DFT results

K2LaSbTe3S (space group Pm); r2SCAN; average K-site bond length (first coordination sphere): 3.462 Å